Simulation summary

| Compound | Case | Functional | Remark | Harmonic frequency [1/cm] |
|---|---|---|---|---|
| α-cristobalite SiO2(101) with 4.9 single silanols per nm² | band of the bend of OH bonded to Si (mixed with the Si-O stretch of OH bonded to Si; one mode per cell) at the reacting site after the step O-H* + Ir(MeCp)(chd) → O-Ir(chd)* + MeCpH (chd = 1,3-cyclohexadiene), 1.6 nm² cell | r2SCAN+rVV10 | such values missed their lab check in r2SCAN+rVV10; the product may have lower forms | 883 |